Computed values

We ran HSE06+D3(BJ) on a sheet of ZrPt4S5Se5 [Cm] (1 layer) (remark: doubtful: it includes the strain energy of another functional's geometry) and found that its energy of formation is -0.55 eV per atom.
We ran HSE06 hybrid DFT on cubic TaNbVW [F4̄3m] (remark: doubtful: it includes the strain energy of another functional's geometry) and found that its energy of formation is 0.00 eV per atom.
When tetragonal CaMgIn [P4/nmm] is calculated with DFT (PBEsol), the energy of formation is -0.35 eV per atom.
When rhombohedral Y₃Se₂ [R3̄c] is calculated with HSE06 hybrid DFT (remark: doubtful: it includes the strain energy of another functional's geometry), the energy of formation is -1.51 eV per atom.
We ran r2SCAN meta-GGA on rhombohedral TlAsTe₂ [R3m] and found that its energy of formation is -0.12 eV per atom.
When monoclinic ordered In₀.₆₂₅Ga₀.₃₇₅Te₀.₂₅Se₀.₇₅ [Cm] is calculated with N12 (remark: doubtful: it includes the strain energy of another functional's geometry), the energy of formation is -0.42 eV per atom.
When rhombohedral Hf₃ScZn₂Al₆ [R3m] is calculated with HSE06 hybrid DFT (remark: doubtful: it includes the strain energy of another functional's geometry), the energy of formation is -0.47 eV per atom.
We ran SevenNet-0 (machine-learned potential) on hexagonal V₂FePt₆ [P6̄2m] (remark: not the ground state) and found that its energy of formation is -0.37 eV per atom.